According to DFT-LDA, potassium aluminum tetrafluoride (KAlF4) (P-62m, No. 189) has a mass per unit volume of 3.06 g cm⁻³.

At the r2SCAN+rVV10 level, NbSe2Cl2 (C2/m, No. 12) shows a mass per unit volume of 4.57 g cm⁻³ and a cohesive energy (E_coh) of 4.12 eV per atom.

At the r2SCAN meta-GGA level, LaNi2As2 (I4/mmm, No. 139) shows a mass per unit volume of 7.78 g cm⁻³, a cohesive energy (E_coh) of 4.69 eV per atom and an electronic DOS g(EF) of 0.50 per eV per atom.

At the r2SCAN meta-GGA level, TlTiSbO6 (P312, No. 149) shows a mass per unit volume of 7.07 g cm⁻³, an energy above the convex hull of competing phases of 31 meV/atom and a cohesive energy (E_coh) of 4.84 eV per atom.

At the r2SCAN meta-GGA level, V5Ni3P4 (Pm, No. 6) shows a mass per unit volume of 6.50 g cm⁻³, an energy above the convex hull of competing phases of 22 meV/atom, a cohesive energy (E_coh) of 5.05 eV per atom and an electronic DOS g(EF) of 0.63 per eV per atom.

As measured, Tc2O7 (Pbca) has a density of 3.5 g/cm³. At the r2SCAN+rVV10 level, Tc2O7 (Pbca) shows a mass per unit volume of 3.91 g cm⁻³, an energy above the convex hull of competing phases of -77 meV/atom and a cohesive energy (E_coh) of 5.08 eV per atom.

At the r2SCAN meta-GGA level, thallium tellurite (Tl2TeO3) (P3, No. 143) shows a mass per unit volume of 7.37 g cm⁻³, an energy above the convex hull of competing phases of 59 meV/atom and a cohesive energy (E_coh) of 3.43 eV per atom.

According to r2SCAN meta-GGA, Mg2Cd3O (R-3m) (no spin) has a mass per unit volume of 6.42 g cm⁻³, a cohesive energy (E_coh) of 2.40 eV per atom and an electronic DOS g(EF) of 0.257 per eV per atom.